Calculated properties

orthorhombic CaV2O5 (space group Pmmn), indium replacing vanadium, substituted fraction x = 1/8
functional: r2SCAN
remark: not the ground state
net spin moment of the cell: 6 μB
largest spin moment on one atom: 0.777 μB

monoclinic VPt4Pd2(001) surface (space group C2/m), 12.2 Å thick film
functional: rMS-RPBEl
calculated band gap: 0.00 eV

CdMg3ZnO5 (space group P1)
functional: PBEsol
median energy of the optical transitions: 7.580 eV
energy of mixing from CdZn4O5 and CdMg4O5 in the I-4 structure: -4.244 meV/atom

monoclinic TiIrAu(100) surface (space group C2/m), 4.4 Å thick film
functional: HSE06
remark: doubtful
density of states within about 0.2 eV of the Fermi level: 0.492 states/eV per atom